Computed values

According to DD-r2SCAN, a Se atom occupying an O lattice site in beta-gallium sesquioxide (No. 12) (4-coordinate O site, mean O–Ga bond length 2.01 Å, spin-only moments 0 μB (charge +4) and 1 μB (charge +3), charge +3 in a higher-lying local minimum) (remark: it has rearranged away from the named sites; one charge is never the lowest (negative U); an unsure charge correction; the host also self-traps holes; such barriers missed their lab check, and real ones can be far lower) has a classical thermal barrier for hole capture from the 1D configuration-coordinate model, starting charge state +3 of 0.11 eV.
At the DD-r2SCAN level, a Ru atom occupying a Ti lattice site in rutile (titanium(IV) oxide) (spin-polarized, total moment 1 μB at charge state -1 and 0 μB at charge state -2) (remark: depends on the cell's size; such barriers missed their lab check, and real ones can be far lower) shows a classical electron capture barrier at charge -1 from the configuration coordinate diagram of 0.02 eV and an E_b (Marcus), electron capture, q = -1 of 0.02 eV.